Computed values

Q: What does HSE06 hybrid DFT give for the (13-3) surface of MgZn2O3 (Cc) (ending in MgZn2O3 over MgZn2O3, from the bulk band edges)?
A: The electron affinity is 3.54 eV.

Q: What does r2SCAN meta-GGA give for the (110) LiWSbO6 surface (Pbcn) (LiO termination above O)?
A: The outer atoms move out from slab middle (O) is -0.19 Å and the outer atoms move out from slab middle (Li) is -0.45 Å.

Task: estimate the r2SCAN meta-GGA result for Hf2Zr2C3 (C2/m).
Answer: calculated band gap with spin-orbit coupling 0.00 eV

Task: estimate the r2SCAN meta-GGA result for the (100) surface of TmNi4In (F-43m) (ending in half a plane of Tm over 2 Ni).
Answer: outer atoms move out from slab middle (Tm) -0.26 Å

Task: estimate the HSE06 hybrid DFT result for NiPd3Se8 (C2/m).
Answer: calculated layer band gap 0.90 eV

Task: estimate the r2SCAN meta-GGA result for a neutral boron vacancy in Mg2Rh5GaB2 (P4/mbm) (B-rich regime).
Answer: unrelaxed formation energy 2.07 eV and change of net moment 0.0 μB

Q: What does r2SCAN meta-GGA give for the (001) Nb4CoP surface (P4/mcc) (4 Nb termination above CoP and, on the other side, CoP termination above 4 Nb)?
A: The mean surface energy is 2.44 J/m² and the mean tensile surface stress averaged over directions is 2.3 N/m.

Task: estimate the HSE06 hybrid DFT result for the (001) ZnSn2O5 surface (Cmcm) (ZnO termination above O, from the bulk band edges).
Answer: ionization potential 6.62 eV

Q: What does r2SCAN meta-GGA give for the (111) kieserite-type ZnSeO4·H2O surface (O termination above O)?
A: The surface energy is 0.42 J/m².

Task: estimate the r²SCAN+rVV10 result for a neutral arsenic vacancy in LaAsTe (Pnma) (As-rich regime).
Answer: formation energy 1.56 eV

Q: What does r²SCAN+U give for the (10-14) surface of ilmenite-type MnSnO3 (R-3) (ending in O over 2 O)?
A: The surface energy is 1.10 J/m².

Task: estimate the r2SCAN meta-GGA result for Ge as a dilute alloying solute in bismuth iridate (Fd-3m) (remark: it replaces Bi; with a chemical potential of -1.61 eV for the replaced atom).
Answer: heat of solution from its element -2.85 eV